| compound | symmetry | system | theory | heat of formation [eV/atom] |
|---|---|---|---|---|
| orthorhombic TaNbW2C2N2 | Pmm2 | 3:3 superlattice | GGA-PBEsol | -0.77 |